First-principles data

TiZrCN in R3m, uniaxial strain ∥ [1$\bar{1}$00]: -2.4% by PET-OMAD-S (machine-learned potential) -> volume per atom 10.8 Å³/atom
MoRu$_{3}$Ni$_{2}$ in Amm2, uniaxial strain ∥ [100]: +1% by DFT (PBEsol) -> volume per atom 12.8 Å³/atom
TaW$_{3}$S$_{5}$Se$_{3}$ in Cm, +1% equibiaxial strain in (100) by vdW-DF-cx -> calculated energy gap 0.00 eV
Sn4Zr4CN in C2/m by HSE06 hybrid DFT -> DOS within ~0.2 eV of E$_{F}$ 0.621 states/eV per atom